DFT results

Ga2AsP(110)/Pd2Si interface / r2SCAN with HSE06 band edges (remark: this method failed a lab check: a barrier's change between two contacts on one III–V crystal; this method failed a lab check: a barrier's change between two nitrides or other such compounds on Si or Ge) / electron injection barrier 1.20 eV / hole injection barrier 0.61 eV
Si(110)/Pt interface / r2SCAN with HSE06 band edges / electron injection barrier 0.66 eV / hole injection barrier 0.46 eV [measured: Pt on Si: Schottky barrier for electrons = 0.9 eV (300 K, n-type, approximate), Schottky barrier for holes = 0.25 eV (300 K, p-type)]
trigonal Ta2N(10-10)/monoclinic HfS3(001) stack / r2SCAN+rVV10 with HSE06 band edges (remark: this method failed a lab check: a barrier's change between two metals on one substrate) / electron injection barrier 0.16 eV / hole injection barrier 1.78 eV
P63/mmc Ru(0001) on F-43m CdTe(110) / r2SCAN+rVV10 with HSE06 band edges (remark: this method failed a lab check: a barrier's change between two metals on one substrate) / electron injection barrier -0.15 eV / hole injection barrier 1.44 eV
Si0.6Ge0.4O2/GaN heterojunction / r2SCAN with hybrid band edges (remark: a learned potential made the glass; this method failed a lab check: barrier for electrons) / CBO (Si0.6Ge0.4O2 relative to GaN) 2.502 eV
SiO2/Ga2AsSb heterojunction / r2SCAN with hybrid band edges (remark: a learned potential made the glass; this method failed its lab check) / CBO (SiO2 relative to Ga2AsSb) 3.805 eV / VBO (barrier for holes) 5.62 eV
cubic LiZn(100)/tetragonal ThOTe(001) stack / r2SCAN+rVV10 with HSE06 band edges (remark: this method failed a lab check: a barrier's change between two metals on one substrate) / electron injection barrier -0.41 eV / hole injection barrier 0.95 eV
cubic ThN(100)/cubic Cu3NbSe4(100) stack / r2SCAN+rVV10 with HSE06 band edges (remark: this method failed a lab check: a barrier's change between two metals on one substrate) / electron injection barrier 0.34 eV / hole injection barrier 1.81 eV
hexagonal V2AlC(10-10)/cubic SrSe(100) stack / r2SCAN+rVV10 with HSE06 band edges (remark: this method failed a lab check: a barrier's change between two metals on one substrate) / electron injection barrier 0.84 eV / hole injection barrier 2.10 eV
Si(111)/Ti5Si3 interface, with Hf segregation / r2SCAN with HSE06 band edges (remark: this method failed its lab check) / electron injection barrier 0.33 eV / hole injection barrier 0.79 eV
Al3Sc(111) coating on rock salt-type NaCl(001) / r2SCAN+rVV10 with HSE06 band edges / electron injection barrier 2.83 eV
AlN(0001)/Gd3Si5 interface / r2SCAN with HSE06 band edges (remark: this method failed its lab check; 4f levels left out) / electron injection barrier 1.96 eV / hole injection barrier 3.65 eV
MoSi2 on Si(111), with segregated Sc / r2SCAN with HSE06 band edges (remark: this method failed its lab check) / electron injection barrier 0.38 eV / hole injection barrier 0.74 eV
Se_Si at the NiSi2(110)/Si(110) interface, sheet concentration of 1.59×10¹⁴ atoms/cm² / r2SCAN (remark: an idealized interface; this method failed its lab check) / n-type Schottky barrier Φ_Bn 0.22 eV / Φ_Bp 0.56 eV
Ti3Pt on ZnO(10-10) / r2SCAN with HSE06 band edges (remark: this method failed its lab check) / electron injection barrier 0.03 eV / hole injection barrier 2.47 eV
Si(100)/PtSi interface, with Mg segregation / r2SCAN with HSE06 band edges (remark: this method failed its lab check) / electron injection barrier 0.61 eV / hole injection barrier 0.51 eV
Pd(001) coating on β-NaFeO2-type MgSiN2(100) / r2SCAN+rVV10 with HSE06 band edges / electron injection barrier 3.62 eV
Ag(111) coating on rock salt-type KBr(001) / r2SCAN+rVV10 with HSE06 band edges / electron injection barrier 2.47 eV [measured: Ag on KBr: Schottky barrier for electrons = 4.3 eV (single crystal, evaporated Ag contact, photoelectric threshold and Fowler analysis, internal photoemission)]
Ga on InGaAs2(001) / r2SCAN with HSE06 band edges (remark: this method failed a lab check: a barrier's change between two contacts on one III–V crystal; this method failed a lab check: a barrier's change between two nitrides or other such compounds on Si or Ge) / electron injection barrier 0.09 eV / hole injection barrier 0.43 eV
tetragonal CuMnAs(100)/trigonal Tm2O2S(0001) stack / r2SCAN+rVV10 with HSE06 band edges (remark: this method failed a lab check: a barrier's change between two metals on one substrate; 4f levels left out) / electron injection barrier 1.83 eV / hole injection barrier 2.30 eV
Ba(110) coating on ZrO2-ended cubic perovskite-type BaZrO3(001) / r2SCAN+rVV10 with HSE06 band edges / electron injection barrier -0.09 eV
hexagonal Zr(0001)/cubic Ca3BiN(110) stack / r2SCAN+rVV10 with HSE06 band edges (remark: this method failed a lab check: a barrier's change between two metals on one substrate) / electron injection barrier 0.15 eV
ML SnS2/W(110) interface / r2SCAN+rVV10 with HSE06 band edges (remark: the sheet didn't stay whole; this method failed a lab check: a barrier's change between two contacts, against spectra) / electron injection barrier 0.878 eV / hole injection barrier 1.586 eV
ML WS2/Bi(01-12) interface / r2SCAN+rVV10 with HSE06 band edges (remark: this method failed a lab check: a barrier's change between two contacts, against spectra) / electron injection barrier 0.533 eV / hole injection barrier 1.533 eV
GaN(10-10)/VNi3 interface / r2SCAN with HSE06 band edges (remark: this method failed its lab check) / electron injection barrier 0.84 eV / hole injection barrier 2.31 eV
ML PtS2/As(01-12) interface / r2SCAN+rVV10 with HSE06 band edges (remark: this method failed a lab check: a barrier's change between two contacts, against spectra) / electron injection barrier 0.59 eV / hole injection barrier 2.06 eV
In-for-Ga substitution at the Pd/GaAs interface, Pd(001) on GaAs(001), sheet concentration of 1.56×10¹⁴ atoms/cm² / r2SCAN (remark: an idealized interface; this method failed its lab check on Si and Ge) / n-type Schottky barrier Φ_Bn 0.59 eV / Φ_Bp 0.37 eV
Nb(110) coating on zircon-type ZrSiO4(100) / r2SCAN+rVV10 with HSE06 band edges / electron injection barrier 1.75 eV
Fm-3m Pd(100) on P-4m2 InGaAs2(001) [zincblende (100)] / r2SCAN+rVV10 with HSE06 band edges (remark: this method failed a lab check: a barrier's change between two metals on one substrate) / electron injection barrier 0.19 eV / hole injection barrier 0.37 eV
Si(110)/NbN interface / r2SCAN with HSE06 band edges (remark: this method failed its lab check) / electron injection barrier 0.33 eV / hole injection barrier 0.79 eV
Lu on Cd2SeTe(110) / r2SCAN with HSE06 band edges (remark: this method failed a lab check: a barrier's change between two contacts on one III–V crystal; this method failed a lab check: a barrier's change between two nitrides or other such compounds on Si or Ge) / electron injection barrier -0.34 eV / hole injection barrier 1.44 eV
InAlAs2(001)/Pt3In interface / r2SCAN with HSE06 band edges (remark: this method failed its lab check) / electron injection barrier 0.69 eV / hole injection barrier 0.67 eV